Simulation summary

TiNiC2 (titanium nickel carbide) (P4/nmm) by DFT-r2SCAN → atomic volume 9.3 A^3/atom
C3Ge4Si6Sn (R3m) by GFN1-xTB (tight binding) → atomic volume 18.0 A^3/atom
intermetallic Cd3Zn8 (C2/m) by DFT-HSE06 → atomic volume 17.6 A^3/atom
Ga2GeO6Zn (P-3m1) by BEEF-vdW → atomic volume 12.1 A^3/atom
Hg2CdSeTe2 (P3m1) by TM → atomic volume 32.7 A^3/atom
Ga4Al4Sb5As3 (P3m1), -1.5% biaxial strain in the (11-20) plane by PET-MAD-S 1.6+D3(BJ) (machine-learned potential) → atomic volume 25.8 A^3/atom
AuCoS2 (gold cobalt sulfide) (R-3m) by DFT-r2SCAN → atomic volume 16.8 A^3/atom
Al2Co4GeSi3 (Cm), at a pressure of 5 GPa by PET-OMat-S (machine-learned potential) → atomic volume 12.4 A^3/atom